Simulation summary

CuFe₄Hf₅ (space group P4/mmm), (101) slab, 9.1 Å thick layer / PBEsol / density of states within about 0.2 eV of the Fermi energy 0.810 states/eV per atom